| crystal | symmetry | theory | spin magnetisation [T] |
|---|---|---|---|
| CaTaWO6 | P42nm | r2SCAN + SOC | 0.10 |